Calculated properties

dissociation of BN(C(CH<sub>3</sub>)(NCH<sub>3</sub>))(CH<sub>3</sub>)* into Me-amd* and B* on the Ni(111) surface, Me-amd: N,N'-dimethylacetamidinate by rev-vdW-DF2 → B-N distance in the transition state (breaking bond) 2.42 Å, magnitude of the transition state's imaginary frequency (rigid slab) 154 cm-1, net Bader charge on the adsorbate in the transition state -0.21 e, zero-point correction to the forward barrier -0.06 eV
BN(a) → B(a) + N(a) dissociation step on the Ir(211) facet by rev-vdW-DF2 (remark: the barrier may be too low, as DFT didn't follow the whole path) → B-N distance in the transition state (breaking bond) 2.38 Å, magnitude of the transition state's imaginary frequency (rigid slab) 165 cm-1, net Bader charge on the adsorbate in the transition state -0.32 e, zero-point correction to the forward barrier -0.03 eV
BN_ads → B_ads + N_ads on CoSi<sub>2</sub>(111), Si-terminated by rev-vdW-DF2 (remark: the saddle has no imaginary mode on a rigid slab) → B-N distance in the transition state (breaking bond) 2.68 Å, net Bader charge on the adsorbate in the transition state -2.79 e, zero-point correction to the forward barrier -0.05 eV